First-principles data

With r2SCAN-D4//ωB97X-D3(BJ), we obtain for the gas-phase ion-pair formation e⁻ + Zr(tBu)(OMe)3 → Zr(tBu)(OMe)2⁺ + OCH3⁻ + e⁻ (remark: not checked against measurements) a reaction threshold energy from thermochemistry at 0 K of 8.81 eV.
With CCSD(T)//ωB97X-D3(BJ), we obtain for ion-pair production in the gas phase (e + Sb(NCO)3 → Sb(NCO)2⁺ + NCO⁻ + e) (remark: not checked against measurements) a reaction threshold energy from thermochemistry at 0 K of 7.84 eV.
With PBE0-D3(BJ)//ωB97X-D3(BJ), we obtain for the gas-phase dissociative ionization e⁻ + NbCl4(NHtBu) → NbCl4 + NHtBu⁺ (rearranged) + 2 e⁻ (remark: not checked against measurements) a reaction threshold energy from thermochemistry at 0 K of 7.54 eV.
Calculations on the gas-phase dissociative ionization e⁻ + AsMe2(OtBu) → AsMe2⁺ + OtBu + 2 e⁻ with ωB97M-V//ωB97X-D3(BJ) (remark: not checked against measurements) yield a reaction threshold energy from thermochemistry at 0 K of 10.88 eV.